crystal  system  theory  remark  result
*MoCl$_5$ → *MoCl$_4$ + *Cl on Mo(110) predosed with oxygen to 10.7 atoms nm⁻²  supercell area of 1.12 nm²  harmonic transition-state theory on RPBE//rev-vdW-DF2  it may split as it lands; a ligand has nearly left the adsorbed molecule; the layer has a lower arrangement that the search missed; the layer rearranges into a higher form than its reference, and a lower one may exist; further bonds break past the saddle  log10 of the backward rate constant in site⁻¹ s⁻¹ at 300 °C and unit coverages -4.3
reaction SiH$_3$I(a) → SiH$_2$I(a) + H(a) on PtSi(011), Si termination, b < a < c axis convention  -  harmonic transition-state theory on RPBE//rev-vdW-DF2  -  log10 of the backward rate constant in site⁻¹ s⁻¹ at 300 °C and unit coverages -1.6; log10 of the reaction probability per gas-surface collision at 300 °C -7.8
the reaction Cu(hfac)* + H* → Cu* + Hhfac* on Al-terminated θ-CuAl2(001)  Hhfac: hexafluoroacetylacetone (enol), hfac: hexafluoroacetylacetonate  harmonic transition-state theory on r²SCAN+rVV10//rev-vdW-DF2  the same calculation in rev-vdW-DF2 missed its lab check on barriers; the surface itself rearranges; a lower path, on which other bonds change too, may exist  log10 of the backward rate constant in site⁻¹ s⁻¹ at 300 °C and unit coverages 3.0
the reaction Ni(iPr-dad)2* → Ni(iPr-dad)* + iPr-dad* on Ni/Si-terminated NiSi(111)  iPr-dad: 1,4-diisopropyl-1,4-diazabutadiene  harmonic transition-state theory on r²SCAN+rVV10//rev-vdW-DF2  the same calculation in rev-vdW-DF2 missed its lab check on barriers; the surface itself rearranges; the path may rise further; only an estimate, as no saddle converged  log10 of the backward rate constant in site⁻¹ s⁻¹ at 300 °C and unit coverages -32.7
the reaction Si2H6* → SiH3SiH2* + H* on Rh(111) precovered with 1.9 acac per nm²  1.57 nm² cell, acac: acetylacetonate  harmonic transition-state theory on rev-vdW-DF2  this method missed its lab check on clean surfaces' barriers; a bond is so stretched that an adsorbate may be little more than its pieces; an adsorbed state may be short-lived; the saddle is mainly another motion than the bond's breaking  log10 of the backward rate constant in site⁻¹ s⁻¹ at 300 °C and unit coverages -27.7
reaction Al(dmap)(CH3)2* → Al(dmap)(CH3)* + CH3* on Cu(111)  dmap: 1-dimethylamino-2-propoxide  harmonic transition-state theory on RPBE//rev-vdW-DF2  -  log10 of the backward rate constant in site⁻¹ s⁻¹ at 300 °C and unit coverages 7.0; log10 of the reaction probability per gas-surface collision at 300 °C -18.5
formation of cyclo[C(CH$_3$)CH$_2$CH$_2$CHCH]* and H* from cyclo[C(CH$_3$)CH$_2$CH$_2$CH$_2$CH]* on the Ru(0001) facet  -  harmonic transition-state theory on RPBE//rev-vdW-DF2  -  log10 of the backward rate constant in site⁻¹ s⁻¹ at 300 °C and unit coverages 7.9; log10 of the reaction probability per gas-surface collision at 300 °C -8.4
decomposition of adsorbed Si$_3$H$_8$ to adsorbed SiH$_3$SiH$_2$ and adsorbed SiH$_3$ on Co/Si-terminated CoSi(100)  -  harmonic transition-state theory on rev-vdW-DF2  this method missed its lab check on barriers; it probably has a faster way to split  log10 of the backward rate constant in site⁻¹ s⁻¹ at 300 °C and unit coverages 6.9; log10 of the reaction probability per gas-surface collision at 300 °C 0.0
CH$_2$NH$_2$* → CH$_2$NH* + H* on the Si-terminated (10$\bar{1}$1) surface of hexagonal MoSi$_2$  -  harmonic transition-state theory on RPBE//rev-vdW-DF2  -  log10 of the backward rate constant in site⁻¹ s⁻¹ at 300 °C and unit coverages 2.3
dissociation of adsorbed AlClI$_3$ into AlClI$_2$* and I* on Al-terminated Al$_3$Ta(110)  -  harmonic transition-state theory on r²SCAN+rVV10//rev-vdW-DF2  the same calculation in rev-vdW-DF2 missed its lab check on barriers  log10 of the backward rate constant in site⁻¹ s⁻¹ at 300 °C and unit coverages 4.7
elementary step WOI* + * → WI* + O* on tetragonal WSi$_2$(112) with Si termination  -  harmonic transition-state theory on r²SCAN+rVV10//rev-vdW-DF2  the same calculation in rev-vdW-DF2 missed its lab check on barriers; the surface itself rearranges; the saddle has no imaginary mode on a rigid slab; the barrier may be too low, as DFT didn't follow the whole path  log10 of the backward rate constant in site⁻¹ s⁻¹ at 300 °C and unit coverages 1.7
reaction Cl2* → 2 Cl* on Si-terminated C49-TiSi2(021) (axes a < c < b)  -  harmonic transition-state theory on optB88-vdW//rev-vdW-DF2  the same calculation in rev-vdW-DF2 missed its lab check on barriers; no saddle, as the path falls straight to the products; a reactant or product has no intact minimum  log10 of the backward rate constant in site⁻¹ s⁻¹ at 300 °C and unit coverages -20.0
transfer of one CH$_3$CH(CH$_3$)OH ligand from adsorbed Ti(CH$_3$CH(CH$_3$)OH)(NH$_2$) onto the N/Ti-terminated TiN(100) surface to leave adsorbed Ti(NH$_2$)  -  harmonic transition-state theory on r²SCAN+rVV10//rev-vdW-DF2  the same calculation in rev-vdW-DF2 missed its lab check on barriers; only an estimate, as no saddle converged; a reactant or product has no intact minimum  log10 of the backward rate constant in site⁻¹ s⁻¹ at 300 °C and unit coverages 10.2
the reaction WOI* → WI* + O* on W(110)  -  harmonic transition-state theory on rev-vdW-DF2  this method missed its lab check on barriers; a pose with a barely broken bond is lower; a lower minimum than the products' lies just after the saddle  log10 of the backward rate constant in site⁻¹ s⁻¹ at 300 °C and unit coverages 7.5
the reaction AlHCl* → AlH* + Cl* on Al/Ir-terminated IrAl(110)  -  harmonic transition-state theory on optB88-vdW//rev-vdW-DF2  the same calculation in rev-vdW-DF2 missed its lab check on barriers  log10 of the backward rate constant in site⁻¹ s⁻¹ at 300 °C and unit coverages 11.8
Br loss from adsorbed Mo(NH)Br$_4$ to give Mo(NH)Br$_3$* and Br* on β-Mo$_2$N(001) with Mo/N termination  -  harmonic transition-state theory on rev-vdW-DF2  this method missed its lab check on barriers; the program warned about an electronic state  log10 of the backward rate constant in site⁻¹ s⁻¹ at 300 °C and unit coverages 1.5
fragmentation of adsorbed SiI$_2$N(CH$_3$)$_2$ into N(CH$_3$)$_2$ and SiI$_2$ adspecies on Si-terminated NbSi$_2$(10$\bar{1}$2)  -  harmonic transition-state theory on optB88-vdW//rev-vdW-DF2  the same calculation in rev-vdW-DF2 missed its lab check on barriers; the surface itself rearranges  log10 of the backward rate constant in site⁻¹ s⁻¹ at 300 °C and unit coverages 7.6
Ta(CO)* → Ta* + CO* on the Si-terminated (10$\bar{1}$2) surface of TaSi$_2$  -  harmonic transition-state theory on RPBE//rev-vdW-DF2  -  log10 of the backward rate constant in site⁻¹ s⁻¹ at 300 °C and unit coverages 9.4
Si-terminated NiSi$_2$(111): SiI$_3$OC(CH$_3$)(CHC(CH$_3$)(O))* -> SiI$_2$OC(CH$_3$)(CHC(CH$_3$)(O))* + I*  -  harmonic transition-state theory on optB88-vdW//rev-vdW-DF2  the same calculation in rev-vdW-DF2 missed its lab check on barriers  log10 of the backward rate constant in site⁻¹ s⁻¹ at 300 °C and unit coverages -0.8; log10 of the reaction probability per gas-surface collision at 300 °C 0.0
the reaction Al(CH3)2ClF* + TiF3* → Ti(CH3)F3* + Al(CH3)ClF* on Al-terminated Al3Ti(110)  -  harmonic transition-state theory on rev-vdW-DF2  this method missed its lab check on barriers  log10 of the backward rate constant in site⁻¹ s⁻¹ at 300 °C and unit coverages -2.9
the reaction AlHF* → AlH* + F* on Ir(111)  -  harmonic transition-state theory on rev-vdW-DF2  this method missed its lab check on barriers  log10 of the backward rate constant in site⁻¹ s⁻¹ at 300 °C and unit coverages 12.9
reaction Ni(tmeda)(CH3)Cl* + H* → Ni(tmeda)Cl* + CH4* on Al/Ni-terminated NiAl(110)  tmeda: tetramethylethylenediamine  harmonic transition-state theory on RPBE//rev-vdW-DF2  -  log10 of the backward rate constant in site⁻¹ s⁻¹ at 300 °C and unit coverages -2.5
surface reaction Al(C2H5)2(ads) + RuCl4(ads) → Al(C2H5)2Cl(ads) + RuCl3(ads) on Al-terminated RuAl(100)  -  harmonic transition-state theory on optB88-vdW//rev-vdW-DF2  the same calculation in rev-vdW-DF2 missed its lab check on barriers; a bond is so stretched that an adsorbate may be little more than its pieces  log10 of the backward rate constant in site⁻¹ s⁻¹ at 300 °C and unit coverages 4.3
the reaction SiF2I2* → SiF2I* + I* on Si-terminated MnP-type RhSi(011) (axes b < a < c)  -  harmonic transition-state theory on RPBE//rev-vdW-DF2  -  log10 of the backward rate constant in site⁻¹ s⁻¹ at 300 °C and unit coverages 0.8; log10 of the reaction probability per gas-surface collision at 300 °C -8.6